Ca single atom on a free-standing 1H-WSe2 monolayer with a single O-for-Se substitution in the top Se layer, transition state for permeation through the layer by r²SCAN+rVV10 -> distortion energy of the sheet 6.82 eV
one In atom on free-standing pristine monolayer WSe2 in the 1H phase, under 4% biaxial tension, transition state for permeation through the layer by r²SCAN+rVV10 -> distortion energy of the sheet 4.88 eV
one Sr atom on free-standing monolayer 1H-MoSe2 with a vacancy of one Mo and three of its Se neighbours (cut from the upper face), at the transition state for passing through by r²SCAN+rVV10 -> distortion energy of the sheet 1.96 eV
one Ta adatom on 4% biaxially tensile-strained free-standing monolayer 1H-MoS2 with two S vacancies, one on each face, as near as they can be, transition state for permeation through the layer by r²SCAN+rVV10 -> distortion energy of the sheet 2.40 eV